Computed values

HSE06-D3(BJ)//r2SCAN+rVV10 gives the reaction O-Hf(NEtMe)3* + MeOH → O-Hf(NEtMe)2(OMe)* + HNEtMe (co-reactant's ligand exchange; following O-H* + Hf(NEtMe)4 → O-Hf(NEtMe)3* + HNEtMe; the grafted Hf is bonded to one O and one OH of the surface) on α-cristobalite SiO2(101) with 4.9 single silanols per nm² (1.63 nm² cell) (remark: r2SCAN+rVV10 missed its lab check on barriers; a barrierless path may exist) a ΔE‡ (from the adsorbed state) of 0.27 eV, a transition-state energy relative to the separated reactants of -0.55 eV, a backward barrier from the adsorbed products of 0.41 eV and an energetic span δE, max(Ej − Ei) with state j after state i, desorption included of 0.60 eV.

RPBE//r2SCAN+rVV10 predicts that the reaction SiH2(g) → SiH2* (addition to dangling bonds; the Si atom bridges the two sites) at two neighbouring top atoms (bare Si and bare Si) on otherwise H-covered 4H-SiC(0001) (0.98 nm² cell) (remark: not checked against measurements; a structure isn't fully relaxed; its electronic state is in doubt) has an E_rxn (product vs. separated reactants) of -3.69 eV.

rev-vdW-DF2 gives CF2 adsorbed on bare W(110) (coverage 0.88 per nm², reacted: split into CF (on W) and F (on W), 1 C-F bond opened) (remark: the same calculation in r2SCAN+rVV10 missed its lab check; other products may be lower) a reactive adsorption energy relative to the gas-phase molecule (negative = exothermic) of -4.91 eV.

ωB97M-V/C-PCM//B3LYP-D4 with no outer waters and a literature proton hydration energy predicts that the deprotonation of [WO2F2(H2O)2] to [WO2F2(OH)(H2O)]⁻ and H⁺ in aqueous solution (remark: the same calculation in ωB97M-V/SMD missed its lab check) has a pK_a at 25 °C of -3.1.

r2SCAN on r2SCAN+rVV10 geometries predicts that the reaction Si-N + HF → Si-F + H-N of one molecule with one Si-N bond in hydrogenated amorphous silicon nitride (SiN:H) with 20% H (modelled as Si44N62H26) (at one 1.76 Å bond picked as typical, with the attacked Si bonded to 4 N, and the leaving N to 1 H and 2 Si at angles of 103° and 121° to the bond) (remark: not checked against measurements; the glass is a bond-switching model) has a pre-reactive complex energy relative to the separated reactants (free molecule and empty glass) of 0.01 eV.

ωB97M-V//ωB97X-D3(BJ) gives the electron-induced dipolar dissociation of gaseous C2F3Cl into Cl⁻ and C2F3⁺ (parent molecule: chlorotrifluoroethylene) (remark: not checked against measurements; a ground state's spin is unsure) a thermochemical onset at 0 K of 10.51 eV.

r2SCAN+rVV10 predicts that the etch step (*N)2SiF2 + HF(g) + NH3(g) → (*N)SiF3 + *NH + NH3(g) (HF breaking the Si-N back bond, with NH3 as the proton's relay; once the site has reacted with 1 HF) on amorphous Si3N4 with 4.3 F and 4.3 NH per nm² (at the Si that starts bonded to F at 1.58, F at 1.58, N at 1.72 and N at 1.74 Å, whose 1.72 Å bond breaks, 1.16 nm² cell) (remark: its edge-sharing tetrahedra may be unusually reactive; one patch of a glass that a learned potential made; one site of one small amorphous model; the surface is metastable, as it has a lower form) has a highest occupied eigenvalue of the reacted slab, referenced to the vacuum level, with no gas-phase products present of -6.07 eV, a lowest unoccupied energy level of the slab relative to vacuum after the reaction step and removal of any gaseous product of -1.87 eV and a post-reaction outward dipole of the simulation cell minus that of the pre-reaction surface (any gas-phase product excluded) of 0.13 e Å.

rev-vdW-DF2//r2SCAN+rVV10 gives the reaction [C4H9O3P]H* + MoOCl4 → [C4H9O3P]MoOCl3* + HCl at a full inhibitor layer of butylphosphonic acid (bound by BuPO3H2 + OH* → PC4H10O3* + H2O; 5.4 per nm²), less one molecule per cell, on OH-terminated amorphous Al2O3 (7.2 OH nm⁻²) (1.11 nm² of surface per supercell) (remark: not checked against measurements; one patch of a glass that a learned potential made; the reference layer relaxed to a lower form; the slab has a lower form) a transition-state energy relative to the separated reactants of 0.35 eV and a barrier height measured from the adsorbed state of 1.17 eV.

r2SCAN on r2SCAN+rVV10 geometries gives a freestanding HfO2 membrane with (100) faces and 8 cation layers, derived from the tetragonal P42/nmc polymorph (indices referred to a 3.6 × 3.6 × 5.2 Å cell, 1 O adsorbed as peroxide per 37 Å² surface cell on each side) (remark: not checked against measurements) an E_rel of the parent crystal (reference: bulk monoclinic P21/c) of 147.5 meV per cation.

r2SCAN+rVV10 gives t-phase Hf0.5Zr0.5O2 (space group P42/nmc) with 6.25 cation% Sn (zero stress, one Hf15Zr15Sn2O64 special quasirandom structure (SQS)) (remark: not checked against measurements) a Hill average of the bulk modulus, KH of 148 GPa and an arithmetic mean of the Voigt and Reuss shear moduli of 53 GPa.

r2SCAN-D4//ωB97X-D3(BJ) gives the gas-phase dissociative ionization e⁻ + RuOBr2 → RuOBr + Br⁺ + 2 e⁻ (remark: not checked against measurements; a ground state's spin is unsure) a thermochemical onset at 0 K of 14.95 eV.

B2GP-PLYP-D3(BJ)//ωB97X-D3(BJ) predicts that the gas-phase dissociation SbH2(iPr) → SbH(iPr) + H (remark: not checked against measurements) has a bond dissociation energy at 0 K of 2.70 eV.